Simulation summary

With DFT-PBEsol, we obtain for a neutral La vacancy in LaNi3Zn2 (space group P6/mmm, hexagonal) (36-atom cell, from the pure elements) a defect formation enthalpy ΔHf of 2.00 eV.
Calculations on a neutral Ga-on-Al antisite (next to 4 N) in Ga6Al2N5As3 (space group P1) (32-atom cell, from the pure elements) with r2SCAN+SOC (remark: doubtful: it includes the strain energy of another functional's geometry) yield a defect formation enthalpy ΔHf of 1.51 eV.